{"formula": "LaLu3S4", "sg": "I4/mmm", "xc": "r2SCAN", "formation enthalpy [eV per atom]": -2.09}
{"formula": "TlAuThTe3", "sg": "Cmcm", "xc": "r2SCAN+rVV10", "formation enthalpy [eV per atom]": -0.87}
{"formula": "dichromium trisulfide", "sg": "R3", "xc": "r2SCAN", "formation enthalpy [eV per atom]": -0.98, "observed": "Cr2S3 (phase not stated): formation enthalpy -110 kcal/mol (298 K)"}
{"formula": "Ba2Mn2BiAs3", "sg": "Imm2", "xc": "r2SCAN", "formation enthalpy [eV per atom]": -0.94}
{"formula": "Ba2SrPb2O7", "sg": "Cm", "xc": "r2SCAN", "formation enthalpy [eV per atom]": -2.09}
{"formula": "Ho5In3", "sg": "C2/m", "xc": "r2SCAN", "formation enthalpy [eV per atom]": -0.52}
{"formula": "Zn3FeN3", "sg": "Pm", "xc": "r2SCAN", "formation enthalpy [eV per atom]": -0.02}
{"formula": "HfRh6B3", "sg": "P6_3mc", "xc": "r2SCAN", "formation enthalpy [eV per atom]": -0.55}
{"formula": "BaNi2TeO6", "sg": "P312", "xc": "r2SCAN+U", "formation enthalpy [eV per atom]": -1.75}
{"formula": "cesium metaborate", "sg": "Fd-3m", "xc": "HSE06", "formation enthalpy [eV per atom]": -1.73, "observed": "CsBO2 (R-3c): formation enthalpy -972 kJ/mol (298 K)"}
{"formula": "Li2MnF4", "sg": "Fd-3m", "xc": "r2SCAN+U", "formation enthalpy [eV per atom]": -3.02}
{"formula": "Cl2·H2O", "sg": "P2/c", "xc": "r2SCAN+D4", "formation enthalpy [eV per atom]": -0.66}
{"formula": "Cs4KBr5", "sg": "P4/mmm", "xc": "r2SCAN+rVV10", "formation enthalpy [eV per atom]": -2.03}
{"formula": "NaNbS6", "sg": "Cc", "xc": "r2SCAN", "formation enthalpy [eV per atom]": -0.77}
{"formula": "Hg2MnI6", "sg": "C2/m", "xc": "r2SCAN+U+rVV10", "formation enthalpy [eV per atom]": -0.49}
{"formula": "GeSiH6Br2", "sg": "Cm", "xc": "r2SCAN+D4", "formation enthalpy [eV per atom]": -0.18}